Computed values

Calculations on monoclinic HfNb<sub>4</sub> [C2/m] (constrained to the TiNb<sub>4</sub> lattice) with PET-OMAD-S (machine-learned potential) yield a Voigt–Reuss–Hill shear modulus of 23.79 GPa, a polycrystalline Young's modulus (Hill) of 67.98 GPa, a ν (Hill average) of 0.429, a longitudinal wave velocity of the polycrystalline aggregate of 4.250 km/s, a transverse wave speed c<sub>T</sub> in a polycrystalline solid of 1.500 km/s and a Θ<sub>D</sub> (elastic) of 196.3 K.